[r²SCAN] TaW3N4(11-20) surface [P-6m2], 4.3 Å film: surface energy γ = 2.38 J/m2
[GGA-PBEsol] SrAuCuSi2 [I-4m2]: lowest optical phonon frequency at Γ (imaginary shown as negative) = 71.22 1/cm
[optPBE-vdW] HfV3Bi2 [Cmcm] (remark: doubtful: it includes the strain energy of another functional's geometry): formation enthalpy = 0.07 eV atom⁻¹
[vdW-DF-cx] Nb2Ni2GeSi [P4mm]: DOS near E_F (about ±0.4 eV) = 0.708 states/eV per atom
[WC] Li2BaSiSSe3 [Cm], bromine dopant on a selenium site (BrSe) (site 1 of 2), 1 in 12 (remark: doubtful: it includes the strain energy of another functional's geometry): substitution energy E_sub = 0.90 eV
[GGA-PBEsol] PtS [P42/m], Bi substituting for Pt (site 1 of 3), 6.25% Bi: computed E_LUMO − E_HOMO = 0.000 eV
[PET-MAD-S 1.6 (machine-learned potential)] Ru2Al3 [I4/mmm], platinum dopant on a ruthenium site (PtRu), 1 in 10: substitution energy E_sub = -0.88 eV
[HSE06] Ba2LaTaO6 [R-3], Lu substituting for Ba, 1 in 8: computed largest energy gap near the Fermi level = 5.108 eV, computed E_LUMO − E_HOMO = 0.000 eV